Simulation summary

Crystal & Symmetry & Method & Calculated E$_g$^dir [eV] \\
\hline
Li$_2$BeSnSe$_4$ & I-4 & PBEsol+D3 & 1.824 \\